DFT results

Calculations on Pb3Sn5S2Se2Te4 (P1) with r2SCAN yield a formation energy referenced to the C2/m phases of Pb4SSeTe2 and Sn4SSeTe2 of -3.035 meV/atom.